Task: estimate the r²SCAN result for a (101̄0)-oriented surface of iridium copper boride (Ir₂CuB) (P6₃/mmc, no. 194).
Answer: workfunction 5.28 eV